Computed values

According to revPBE, MgZnSe2 (P3m1) has a Debye temperature from elastic constants of 242.2 K.